DFT results

According to SevenNet-0 (machine-learned potential), perovskite BaZrS3 has a volume of 26 Å³ per atom. According to HSE06@PBE, neutral antisite Te on the S sublattice (site 1 of 2) in a sheet of ordered InTe0.25Se0.25S0.5 (supercell size: 32 atoms) (remark: doubtful) has an electron affinity of 4.2 eV. At the r2SCAN meta-GGA level, a neutral Zr-site vacancy in half-Heusler ZrCoBi (supercell size: 24 atoms) shows a mean outward shift of the defect site's first shell of neighbours of 0.007 Å and a largest shift of a host atom of 0.044 Å. At the WC level, Y2AsPO8 in #119 (remark: doubtful: it includes the strain energy of another functional's geometry) shows an energy of mixing from YAsO4 and YPO4 in the I41/amd structure of 6.186 meV/atom. At the PET-MAD-S 1.6 (machine-learned potential) level, MgPbSSe in R3m shows a lowest optical phonon at the zone centre (negative if imaginary) of 68.65 cm⁻¹. At the DFT (PBEsol) level, In6P3As2Sb in #115 shows a computed gap between filled and empty levels of 0.000 eV. At the DFT (PBEsol) level, ordered Ta0.5Nb0.5C in #166 shows a density of states within about 0.4 eV of the Fermi level of 0.337 states/eV per atom. According to B3LYP, Ge2SiN4 in #9 has a computed widest gap near the Fermi level of 4.581 eV and a computed gap between filled and empty levels of 4.581 eV. At the r2SCAN meta-GGA level, the (100) surface of Hf2CSi in Pmn21 (9.6 Å film) (remark: doubtful: it includes the strain energy of another functional's geometry) shows a surface energy of 1.9 J/m². At the DFT (PBEsol) level, the (100) surface of Na3VO4 in I-42m (5.0 Å film) shows a surface energy of 0.7 J/m². At the r2SCAN meta-GGA level, the (110) surface of IrNiGeSi in Pmm2 (9.1 Å film) shows a mean distance to the nearest neighbour of 2.374 Å, a distance between the film's outermost nuclei of 7.035 Å and a shortest distance between two atoms of 2.329 Å. At the DFT (PBEsol) level, neutral interstitial O in mixed-valence perovskite CsAuCl3 (supercell size: 30 atoms) shows a largest shift of a host atom of 1.086 Å. At the MACE-MPA-0 (machine-learned potential) level, the (110) face of LiAsSe2 in #12 (21.6 Å thick layer) shows a surface energy of 0.1 J/m². At the HSE06@PBE level, the (11-20) face of indium aluminum antimonide (InAl2Sb3) in #156 (8.9 Å thick layer) shows a computed band gap of 1.4 eV. According to vdW-DF-cx, the (010) face of titanium silicide (TiSi) in #65 (6.3 Å thick layer) has a work function of 3.7 eV. According to r2SCAN meta-GGA, the (100) face of titanium tin oxide (TiSnO4) in #119 (5.7 Å thick layer) has an electron affinity of 4.0 eV.